DFT results

Q: What does r2SCAN+rVV10 give for Eu-doped monoclinic ZrO2 (P21/c) with Eu on 12.5% of cation sites and charge-compensating vacancies on 3.12% of O sites (cell and ions relaxed to zero stress, single Zr28Eu4O62 SQS cell)?
A: The unit-cell angle β is 98.7 deg and the average volume per cation is 35.93 Å³.